DFT results

At the r2SCAN on HSE06 geometries level, C on Si's site next to Pt on Si's site in diamond cubic Si (Fd-3m) (charge -1, spin 1/2, about Cs symmetry, nucleus: Si with 3 Si at 2.37 Å and 1 Pt at 2.40 Å, 2.4 Å from the atom with the most spin) shows a N↑ − N↓ in the atom's Voronoi cell of 0.184 electrons.